Relaxed structures from a DFT study of Cl on Se's site beside Cl on Se's site across the layer in free-standing monolayer 2H-WSe2

They can include metastable forms and reference structures, such as a clean host or a free molecule. Learned potentials proposed many of the starting structures, and made any amorphous part.

A slab (Cl2Se70W36, charge -1, net moment 1 μB), relaxed in HSE06:
108
Lattice="19.7233 0 0 -9.8616 17.0809 0 0 0 19" pbc="T T F"
Cl 0.001 1.814 7.514
Se -8.205 16.119 7.625
Se 8.207 16.12 7.627
Se 6.56 1.904 7.693
Se 9.862 1.9 7.703
Se 13.164 1.904 7.693
Se 8.221 4.741 7.703
Se 11.503 4.742 7.703
Se 4.945 4.752 7.699
Se 14.779 4.753 7.699
Se 0 7.545 7.718
Se -3.275 7.578 7.699
Se 3.276 7.578 7.699
Se 6.572 7.592 7.7
Se 9.862 7.589 7.695
Se 13.152 7.592 7.7
Se -4.924 10.432 7.694
Se -1.639 10.422 7.708
Se 1.64 10.423 7.708
Se 4.924 10.432 7.694
Se 8.213 10.435 7.683
Se 11.51 10.435 7.683
Se -6.565 13.282 7.672
Se -3.286 13.288 7.693
Se 0 13.284 7.699
Se 3.287 13.289 7.693
Se 6.565 13.282 7.672
Se 9.862 13.272 7.654
Se -1.649 16.139 7.702
Se 1.65 16.139 7.703
Se -4.944 16.157 7.684
Se 4.945 16.157 7.684
Se 3.193 1.973 7.765
Se 16.53 1.974 7.765
Se -1.637 4.665 7.765
Se 1.637 4.664 7.766
W 0.004 0.053 9.211
W 3.251 0.007 9.332
W 16.472 0.009 9.333
W -6.574 11.393 9.344
W 6.574 11.393 9.344
W 9.862 11.39 9.334
W -4.939 14.249 9.341
W 4.94 14.249 9.341
W 8.228 14.234 9.31
W 11.496 14.235 9.31
W 6.558 0.01 9.356
W 9.862 0.004 9.361
W 13.166 0.01 9.357
W -1.372 2.755 9.423
W 1.37 2.751 9.423
W 8.211 2.84 9.363
W 11.512 2.84 9.363
W 4.954 2.879 9.37
W 14.77 2.88 9.371
W -0.001 5.669 9.401
W 3.333 5.699 9.373
W 6.581 5.696 9.363
W 9.862 5.695 9.36
W 13.142 5.697 9.364
W 16.391 5.699 9.373
W -4.921 8.538 9.36
W -1.638 8.521 9.372
W 1.639 8.521 9.372
W 4.921 8.538 9.36
W 8.22 8.546 9.352
W 11.504 8.546 9.352
W -3.289 11.389 9.356
W 0 11.386 9.362
W 3.29 11.389 9.356
W -1.645 14.236 9.357
W 1.646 14.236 9.357
Se -8.288 16.175 10.95
Se 8.291 16.176 10.948
Se 3.215 1.93 10.98
Se 6.566 1.895 11.034
Se 9.862 1.898 11.022
Se 13.158 1.895 11.034
Se 16.508 1.931 10.981
Se -1.674 4.702 11.028
Se 1.674 4.7 11.027
Se 8.224 4.743 11.022
Se 11.5 4.744 11.022
Se 4.952 4.754 11.038
Se 14.771 4.754 11.038
Se -3.288 7.588 11.037
Se 0 7.572 11.047
Se 3.289 7.588 11.037
Se 6.579 7.601 11.018
Se 9.862 7.599 11.016
Se 13.145 7.601 11.018
Se -4.936 10.444 11.012
Se -1.646 10.436 11.019
Se 1.646 10.436 11.019
Se 4.936 10.444 11.012
Se 8.221 10.451 11.004
Se 11.502 10.451 11.004
Se -6.592 13.306 10.993
Se -3.3 13.295 11.009
Se 0 13.289 11.019
Se 3.301 13.295 11.01
Se 6.593 13.306 10.993
Se 9.862 13.298 10.981
Se -4.968 16.15 11.003
Se -1.654 16.136 11.015
Se 1.654 16.136 11.015
Se 4.969 16.15 11.003
Cl -0.001 2.121 11.486

A slab (Cl2Se70W36, charge -2), relaxed in HSE06:
108
Lattice="19.7233 0 0 -9.8616 17.0809 0 0 0 19" pbc="T T F"
Cl 0.002 1.801 7.463
Se -8.201 16.089 7.54
Se 6.553 1.897 7.636
Se 9.862 1.894 7.65
Se 13.17 1.898 7.637
Se 9.86 7.581 7.646
Se -4.924 10.428 7.645
Se 4.924 10.429 7.646
Se 8.212 10.426 7.631
Se 11.511 10.425 7.631
Se -6.563 13.271 7.614
Se -3.283 13.282 7.636
Se 0.002 13.28 7.647
Se 3.287 13.284 7.638
Se 6.565 13.274 7.614
Se 9.862 13.257 7.596
Se -1.647 16.133 7.646
Se 1.651 16.134 7.647
Se 8.21 16.099 7.551
Se -4.943 16.15 7.621
Se 4.949 16.154 7.625
Se 3.159 1.981 7.737
Se 16.562 1.986 7.738
Se -1.632 4.688 7.722
Se 1.628 4.681 7.728
Se 4.931 4.741 7.661
Se 8.217 4.733 7.652
Se 11.504 4.734 7.652
Se 14.788 4.744 7.66
Se 0 7.545 7.686
Se -3.272 7.583 7.652
Se 3.271 7.583 7.651
Se 6.567 7.584 7.652
Se 13.154 7.585 7.651
Se -1.637 10.421 7.661
Se 1.639 10.421 7.662
W 0.02 0.023 9.119
W 8.229 14.228 9.247
W 11.497 14.228 9.247
W 6.56 0.005 9.299
W 13.167 0.006 9.301
W 8.207 2.828 9.309
W 11.515 2.829 9.309
W 4.952 2.856 9.322
W 14.771 2.861 9.323
W 3.327 5.715 9.331
W 6.578 5.687 9.314
W 9.861 5.685 9.309
W 13.142 5.688 9.313
W 16.393 5.715 9.331
W -4.92 8.536 9.312
W -1.642 8.528 9.331
W 1.643 8.528 9.332
W 4.918 8.536 9.312
W 8.217 8.539 9.302
W 11.504 8.539 9.302
W -6.576 11.389 9.291
W -3.289 11.389 9.305
W 0.001 11.387 9.315
W 3.29 11.39 9.306
W 6.576 11.391 9.292
W 9.862 11.38 9.28
W -4.937 14.243 9.28
W -1.645 14.232 9.302
W 1.648 14.233 9.302
W 4.941 14.245 9.282
W -6.631 17.052 9.258
W 0.001 17.077 9.305
W 6.632 17.064 9.264
W -1.331 2.816 9.405
W 1.317 2.796 9.404
W -0.005 5.678 9.378
Se 3.196 1.908 10.918
Se 16.523 1.917 10.921
Se -6.593 13.307 10.935
Se 6.596 13.309 10.937
Se 9.862 13.293 10.919
Se -4.979 16.145 10.936
Se 4.983 16.148 10.939
Se -8.302 16.174 10.887
Se 8.315 16.18 10.877
Se 6.564 1.881 10.984
Se 9.861 1.889 10.966
Se 13.159 1.884 10.984
Se -1.696 4.734 11.008
Se 1.691 4.726 11.004
Se 4.946 4.739 10.982
Se 8.221 4.732 10.969
Se 11.499 4.733 10.969
Se 14.773 4.744 10.984
Se -3.293 7.598 10.997
Se 0 7.587 11.012
Se 3.292 7.597 10.998
Se 6.577 7.592 10.967
Se 9.861 7.59 10.963
Se 13.144 7.593 10.967
Se -4.939 10.446 10.96
Se -1.647 10.444 10.973
Se 1.648 10.444 10.974
Se 4.939 10.446 10.961
Se 8.221 10.445 10.952
Se 11.502 10.445 10.952
Se -3.303 13.297 10.955
Se 0.001 13.292 10.966
Se 3.306 13.298 10.956
Se -1.655 16.131 10.959
Se 1.658 16.132 10.96
Cl -0.008 2.22 11.537

A slab (Cl2Se70W36, charge +2), relaxed in rev-vdW-DF2:
108
Lattice="19.8263 0 0 -9.9132 17.1701 0 0 0 19" pbc="T T F"
Se 3.297 1.921 7.808
Se 6.609 1.912 7.813
Se 9.915 1.91 7.816
Se 13.219 1.912 7.818
Se 16.528 1.92 7.813
Se -1.661 4.757 7.812
Se 1.66 4.758 7.809
Se 4.961 4.772 7.813
Se 8.264 4.771 7.811
Se 11.565 4.771 7.813
Se 14.866 4.772 7.818
Se -3.308 7.629 7.815
Se 0 7.613 7.822
Se 3.308 7.629 7.813
Se 6.612 7.631 7.811
Se 9.914 7.631 7.813
Se 13.215 7.631 7.813
Se -4.959 10.491 7.815
Se -1.653 10.488 7.814
Se 1.654 10.488 7.815
Se 4.96 10.492 7.815
Se 8.262 10.49 7.813
Se 11.564 10.49 7.812
Se 9.911 13.349 7.816
Se -6.614 13.353 7.814
Se -3.309 13.357 7.814
Se 0.001 13.355 7.817
Se 3.31 13.357 7.817
Se 6.612 13.352 7.816
Se -8.277 16.215 7.81
Se -4.973 16.225 7.82
Se -1.655 16.219 7.815
Se 1.658 16.219 7.817
Se 4.973 16.225 7.826
Se 8.274 16.214 7.812
Cl -0.003 1.909 7.941
W 3.269 0.02 9.497
W 6.602 0.008 9.496
W 9.914 0.002 9.498
W 13.224 0.008 9.501
W 16.556 0.019 9.502
W 1.665 2.871 9.499
W 4.952 2.863 9.497
W 8.26 2.867 9.496
W 11.568 2.867 9.499
W 14.875 2.863 9.502
W 18.16 2.87 9.503
W -3.303 5.72 9.5
W 0 5.684 9.499
W 3.303 5.718 9.497
W 6.613 5.725 9.496
W 9.914 5.724 9.497
W 13.214 5.725 9.499
W -1.656 8.576 9.497
W 1.657 8.575 9.497
W 4.961 8.58 9.496
W 8.262 8.584 9.497
W 11.565 8.584 9.497
W 14.866 8.581 9.497
W -3.307 11.446 9.496
W 0 11.442 9.496
W 3.307 11.445 9.497
W 6.615 11.445 9.499
W 9.913 11.442 9.498
W 13.212 11.445 9.497
W -4.967 14.31 9.496
W -1.656 14.311 9.496
W 1.657 14.311 9.498
W 4.967 14.309 9.501
W 8.264 14.311 9.5
W 11.56 14.312 9.499
W 9.912 17.155 9.501
Cl -0.001 1.908 11.06
Se 3.299 1.921 11.187
Se 6.609 1.912 11.18
Se 9.912 1.91 11.179
Se 13.217 1.912 11.184
Se 16.527 1.92 11.192
Se -1.66 4.76 11.19
Se 1.661 4.759 11.187
Se 4.962 4.772 11.179
Se 8.263 4.772 11.181
Se 11.563 4.772 11.183
Se 14.865 4.774 11.183
Se -3.308 7.631 11.182
Se 0.001 7.615 11.173
Se 3.309 7.629 11.18
Se 6.612 7.631 11.181
Se 9.913 7.631 11.181
Se 13.215 7.632 11.183
Se -4.959 10.492 11.178
Se -1.653 10.489 11.178
Se 1.653 10.488 11.178
Se 4.959 10.49 11.179
Se 8.263 10.489 11.183
Se 11.565 10.49 11.182
Se 9.913 13.348 11.182
Se -6.613 13.352 11.18
Se -3.309 13.356 11.178
Se -0.001 13.354 11.177
Se 3.308 13.355 11.181
Se 6.612 13.35 11.184
Se -8.275 16.214 11.188
Se -4.971 16.225 11.172
Se -1.657 16.219 11.178
Se 1.655 16.218 11.181
Se 4.972 16.224 11.177
Se 8.276 16.213 11.191

A slab (Cl2Se70W36, charge +1, net moment 1 μB), relaxed in rev-vdW-DF2:
108
Lattice="19.8263 0 0 -9.9132 17.1701 0 0 0 19" pbc="T T F"
Se 3.288 1.912 7.812
Se 6.603 1.908 7.817
Se 9.912 1.91 7.82
Se 13.22 1.913 7.817
Se 16.532 1.93 7.822
Se -1.661 4.779 7.779
Se 1.648 4.753 7.812
Se 4.95 4.766 7.821
Se 8.258 4.769 7.816
Se 11.564 4.772 7.818
Se 14.867 4.774 7.818
Se -3.309 7.629 7.82
Se -0.002 7.616 7.826
Se 3.302 7.626 7.816
Se 6.607 7.629 7.816
Se 9.911 7.63 7.817
Se 13.214 7.633 7.815
Se -4.958 10.492 7.819
Se -1.652 10.49 7.818
Se 1.653 10.49 7.818
Se 4.958 10.491 7.82
Se 8.262 10.491 7.818
Se 11.565 10.489 7.815
Se -6.612 13.351 7.82
Se -3.306 13.356 7.818
Se 0.002 13.355 7.821
Se 3.31 13.357 7.819
Se 6.614 13.354 7.817
Se 9.915 13.35 7.818
Se -8.255 16.203 7.778
Se -4.97 16.222 7.826
Se -1.654 16.218 7.818
Se 1.658 16.22 7.819
Se 4.976 16.228 7.825
Se 8.286 16.215 7.823
Cl -0.015 1.899 7.922
W 3.262 0.002 9.5
W 6.605 0.004 9.5
W 9.914 0.001 9.5
W 13.226 0.006 9.5
W 16.553 0.02 9.5
W -1.666 2.945 9.5
W 1.646 2.859 9.5
W 4.943 2.853 9.5
W 8.255 2.864 9.499
W 11.567 2.866 9.5
W 14.871 2.87 9.5
W -3.289 5.715 9.5
W -0.018 5.685 9.5
W 3.29 5.716 9.5
W 6.606 5.722 9.499
W 9.91 5.723 9.499
W 13.215 5.73 9.5
W -1.656 8.581 9.5
W 1.653 8.58 9.5
W 4.956 8.579 9.5
W 8.258 8.583 9.5
W 11.564 8.584 9.5
W 14.864 8.583 9.5
W -3.305 11.446 9.5
W 0.001 11.443 9.5
W 3.306 11.446 9.5
W 6.613 11.447 9.5
W 9.918 11.442 9.5
W 13.213 11.442 9.5
W -8.26 14.326 9.5
W -4.962 14.307 9.5
W -1.655 14.311 9.5
W 1.658 14.312 9.5
W 4.966 14.312 9.5
W 8.269 14.306 9.5
W -9.843 17.116 9.5
Cl -0.015 1.899 11.079
Se 3.288 1.912 11.187
Se 6.603 1.908 11.182
Se 9.911 1.91 11.18
Se 13.22 1.913 11.183
Se 16.532 1.93 11.178
Se -1.661 4.779 11.221
Se 1.648 4.753 11.188
Se 4.95 4.766 11.178
Se 8.258 4.769 11.183
Se 11.564 4.772 11.182
Se 14.867 4.774 11.181
Se -3.309 7.63 11.179
Se -0.002 7.616 11.174
Se 3.302 7.627 11.183
Se 6.607 7.629 11.182
Se 9.911 7.63 11.182
Se 13.214 7.633 11.185
Se -4.957 10.492 11.181
Se -1.652 10.49 11.181
Se 1.653 10.49 11.181
Se 4.958 10.491 11.18
Se 8.262 10.49 11.182
Se 11.565 10.489 11.185
Se 9.916 13.35 11.181
Se -6.612 13.351 11.179
Se -3.306 13.356 11.181
Se 0.002 13.355 11.179
Se 3.31 13.357 11.181
Se 6.614 13.354 11.183
Se -8.255 16.203 11.222
Se -4.97 16.222 11.174
Se -1.654 16.218 11.181
Se 1.657 16.22 11.181
Se 4.976 16.228 11.175
Se 8.287 16.215 11.177

A slab (Cl2Se70W36), relaxed in rev-vdW-DF2:
108
Lattice="19.8263 0 0 -9.9132 17.1701 0 0 0 19" pbc="T T F"
Cl 0 1.908 7.589
Se 3.248 1.947 7.848
Se 6.598 1.909 7.812
Se 9.914 1.909 7.82
Se 13.23 1.909 7.813
Se 16.579 1.946 7.848
Se -1.658 4.7 7.848
Se 1.659 4.699 7.849
Se 4.97 4.776 7.807
Se 8.263 4.768 7.818
Se 11.564 4.768 7.819
Se 14.858 4.776 7.808
Se -3.3 7.62 7.813
Se 0 7.596 7.817
Se 3.301 7.619 7.812
Se 6.609 7.633 7.819
Se 9.914 7.63 7.817
Se 13.218 7.632 7.819
Se -4.958 10.491 7.82
Se -1.652 10.482 7.823
Se 1.652 10.481 7.823
Se 4.959 10.491 7.82
Se 8.26 10.491 7.819
Se 11.567 10.491 7.819
Se 9.914 13.339 7.808
Se -6.616 13.363 7.812
Se -3.313 13.359 7.823
Se 0 13.354 7.819
Se 3.314 13.359 7.824
Se 6.617 13.363 7.813
Se -8.324 16.245 7.848
Se -4.987 16.233 7.817
Se -1.661 16.221 7.823
Se 1.662 16.221 7.823
Se 4.987 16.233 7.817
Se 8.325 16.245 7.849
W 3.274 0.017 9.499
W 6.588 0.007 9.499
W 9.914 0.003 9.499
W 13.24 0.007 9.5
W 16.553 0.017 9.5
W 0.001 0.225 9.5
W -1.458 2.749 9.5
W 1.458 2.748 9.5
W 4.97 2.891 9.499
W 8.254 2.857 9.499
W 11.573 2.857 9.499
W 14.857 2.891 9.5
W 0.001 5.687 9.499
W 3.338 5.719 9.499
W 6.612 5.724 9.499
W 9.914 5.723 9.499
W 13.216 5.724 9.499
W 16.489 5.719 9.5
W -4.949 8.58 9.499
W -1.647 8.562 9.499
W 1.648 8.562 9.499
W 4.95 8.58 9.499
W 8.262 8.584 9.499
W 11.565 8.584 9.499
W -3.308 11.444 9.499
W 0.001 11.443 9.499
W 3.308 11.444 9.499
W 9.913 11.443 9.499
W -6.609 11.454 9.499
W 6.609 11.454 9.499
W -4.973 14.323 9.499
W -1.655 14.309 9.499
W 1.656 14.309 9.499
W 4.974 14.323 9.5
W 8.281 14.28 9.5
W 11.546 14.281 9.5
Se 3.248 1.946 11.151
Se 6.598 1.909 11.186
Se 9.913 1.909 11.179
Se 13.229 1.909 11.186
Se 16.579 1.946 11.151
Se -1.658 4.7 11.151
Se 1.659 4.699 11.15
Se 4.97 4.776 11.191
Se 8.263 4.768 11.18
Se 11.564 4.768 11.18
Se 14.857 4.776 11.191
Se -3.3 7.62 11.186
Se 0 7.596 11.182
Se 3.301 7.619 11.186
Se 6.609 7.633 11.18
Se 9.914 7.63 11.182
Se 13.218 7.633 11.18
Se -4.958 10.491 11.179
Se -1.652 10.482 11.175
Se 1.652 10.481 11.175
Se 4.959 10.491 11.179
Se 8.26 10.491 11.18
Se 11.568 10.491 11.18
Se 9.914 13.339 11.191
Se -6.616 13.363 11.186
Se -3.313 13.359 11.175
Se 0 13.354 11.179
Se 3.314 13.359 11.175
Se 6.617 13.363 11.187
Se -8.324 16.245 11.151
Se -4.986 16.233 11.182
Se -1.661 16.221 11.175
Se 1.662 16.221 11.175
Se 4.987 16.233 11.182
Se 8.325 16.245 11.151
Cl -0.001 1.908 11.411

A slab (Cl2Se70W36, charge -1, net moment 1 μB), relaxed in rev-vdW-DF2:
108
Lattice="19.8263 0 0 -9.9132 17.1701 0 0 0 19" pbc="T T F"
Cl 0 1.92 7.545
Se 3.272 1.94 7.827
Se 6.6 1.906 7.812
Se 9.913 1.909 7.824
Se 13.226 1.906 7.812
Se 16.554 1.939 7.826
Se 4.971 4.776 7.811
Se 8.263 4.769 7.819
Se 11.563 4.769 7.819
Se 14.855 4.776 7.811
Se -3.299 7.621 7.808
Se 0 7.583 7.821
Se 3.299 7.621 7.808
Se 6.608 7.635 7.82
Se 9.913 7.633 7.819
Se 13.219 7.635 7.82
Se -4.957 10.492 7.822
Se -1.65 10.477 7.823
Se 1.65 10.477 7.823
Se 4.957 10.492 7.822
Se 8.258 10.496 7.821
Se 11.568 10.496 7.821
Se -6.611 13.365 7.806
Se -3.31 13.356 7.823
Se 0 13.351 7.82
Se 3.31 13.356 7.823
Se 6.611 13.365 7.806
Se 9.913 13.35 7.818
Se -4.987 16.23 7.819
Se -1.662 16.219 7.824
Se 1.661 16.219 7.824
Se 4.987 16.23 7.819
Se -1.668 4.679 7.867
Se 1.668 4.679 7.867
Se -8.328 16.253 7.856
Se 8.328 16.252 7.855
W 3.285 0.032 9.5
W 6.589 0.005 9.5
W 9.913 0 9.5
W 13.237 0.005 9.5
W 16.541 0.032 9.5
W -0.001 0.275 9.5
W -1.51 2.686 9.5
W 1.509 2.688 9.5
W 4.975 2.886 9.5
W 8.251 2.858 9.5
W 11.576 2.858 9.5
W 14.851 2.885 9.5
W 0 5.673 9.499
W 3.341 5.728 9.5
W 6.614 5.726 9.5
W 9.913 5.724 9.5
W 13.213 5.726 9.5
W 16.485 5.729 9.5
W -4.945 8.58 9.499
W -1.649 8.56 9.499
W 1.649 8.56 9.499
W 4.945 8.579 9.499
W 8.26 8.586 9.499
W 11.566 8.586 9.5
W -3.304 11.442 9.499
W 0 11.44 9.499
W 3.304 11.442 9.499
W 9.913 11.447 9.5
W -6.605 11.461 9.5
W 6.605 11.461 9.499
W -4.971 14.315 9.5
W -1.653 14.307 9.5
W 1.653 14.307 9.5
W 4.971 14.315 9.5
W 8.262 14.281 9.5
W 11.565 14.282 9.5
Se -1.668 4.679 11.132
Se 1.668 4.68 11.133
Se -8.328 16.253 11.144
Se 8.327 16.252 11.145
Se 3.272 1.94 11.174
Se 6.6 1.906 11.188
Se 9.913 1.909 11.176
Se 13.226 1.906 11.188
Se 16.554 1.94 11.174
Se 4.971 4.776 11.188
Se 8.263 4.769 11.18
Se 11.563 4.769 11.18
Se 14.855 4.776 11.188
Se -3.299 7.621 11.191
Se 0 7.583 11.178
Se 3.299 7.621 11.191
Se 6.608 7.635 11.179
Se 9.913 7.633 11.18
Se 13.219 7.635 11.179
Se -4.957 10.492 11.177
Se -1.65 10.477 11.176
Se 1.65 10.477 11.176
Se 4.957 10.492 11.177
Se 8.258 10.496 11.178
Se 11.568 10.496 11.178
Se 9.913 13.35 11.182
Se -6.611 13.365 11.193
Se -3.31 13.356 11.176
Se 0 13.35 11.179
Se 3.31 13.356 11.176
Se 6.611 13.365 11.193
Se -4.987 16.23 11.181
Se -1.661 16.218 11.175
Se 1.661 16.218 11.175
Se 4.987 16.23 11.181
Cl 0 1.92 11.455

A slab (Cl2Se70W36, charge -2), relaxed in rev-vdW-DF2:
108
Lattice="19.8263 0 0 -9.9132 17.1701 0 0 0 19" pbc="T T F"
Cl -0.012 1.901 7.501
Se 6.606 1.895 7.792
Se 9.916 1.907 7.822
Se 13.231 1.907 7.802
Se -1.673 4.744 7.803
Se 4.941 4.76 7.833
Se 8.253 4.761 7.821
Se 11.559 4.765 7.819
Se 14.855 4.781 7.813
Se -3.298 7.628 7.806
Se 0.005 7.6 7.82
Se 3.292 7.635 7.792
Se 6.597 7.629 7.821
Se 9.908 7.628 7.82
Se 13.215 7.633 7.817
Se -4.959 10.491 7.825
Se -1.648 10.485 7.822
Se 1.654 10.494 7.819
Se 4.957 10.496 7.822
Se 8.254 10.49 7.819
Se 11.566 10.49 7.817
Se 9.916 13.337 7.813
Se -6.607 13.361 7.807
Se -3.308 13.362 7.822
Se 0.007 13.358 7.818
Se 3.32 13.368 7.82
Se 6.615 13.367 7.803
Se -8.292 16.209 7.801
Se -4.98 16.236 7.82
Se -1.65 16.217 7.819
Se 1.673 16.223 7.82
Se 5.008 16.246 7.822
Se 3.234 1.944 7.862
Se 16.605 1.983 7.88
Se 1.648 4.691 7.861
Se 8.369 16.252 7.88
W 6.609 0.011 9.497
W 13.245 0.013 9.498
W 16.576 0.033 9.498
W 0.151 0.198 9.498
W 1.371 2.702 9.498
W 4.996 2.841 9.497
W 8.246 2.842 9.497
W -1.406 2.888 9.498
W 11.58 2.852 9.498
W 14.84 2.891 9.498
W -0.043 5.691 9.498
W 6.601 5.719 9.497
W 9.909 5.718 9.497
W 13.208 5.728 9.498
W 16.493 5.737 9.498
W 3.306 5.768 9.497
W -4.947 8.573 9.497
W -1.647 8.569 9.497
W 1.662 8.579 9.497
W 4.932 8.582 9.497
W 8.255 8.584 9.497
W 11.564 8.584 9.497
W -3.301 11.448 9.497
W 9.912 11.437 9.498
W -6.614 11.461 9.498
W 0.004 11.45 9.497
W 3.308 11.456 9.497
W 6.607 11.465 9.498
W -4.967 14.321 9.497
W -1.647 14.31 9.497
W 1.662 14.314 9.497
W 4.981 14.325 9.498
W 8.272 14.27 9.498
W 11.563 14.278 9.498
W -6.659 17.146 9.498
W 0.01 17.168 9.498
Se 3.234 1.944 11.133
Se 16.605 1.984 11.116
Se 1.649 4.692 11.134
Se 8.369 16.252 11.115
Se 6.606 1.895 11.203
Se 9.916 1.907 11.173
Se 13.231 1.907 11.193
Se -1.673 4.745 11.192
Se 4.94 4.76 11.161
Se 8.253 4.761 11.174
Se 11.559 4.765 11.176
Se 14.855 4.781 11.183
Se -3.298 7.629 11.189
Se 0.005 7.6 11.175
Se 3.292 7.635 11.203
Se 6.597 7.629 11.174
Se 9.908 7.628 11.175
Se 13.215 7.633 11.178
Se -4.959 10.491 11.169
Se -1.648 10.485 11.173
Se 1.654 10.494 11.175
Se 4.957 10.496 11.173
Se 8.254 10.49 11.176
Se 11.566 10.49 11.178
Se 9.916 13.337 11.182
Se -6.607 13.361 11.188
Se -3.308 13.362 11.173
Se 0.007 13.358 11.177
Se 3.32 13.368 11.175
Se 6.615 13.367 11.193
Se -8.291 16.209 11.195
Se -4.98 16.236 11.175
Se -1.65 16.217 11.176
Se 1.672 16.223 11.175
Se 5.008 16.246 11.174
Cl -0.012 1.902 11.499
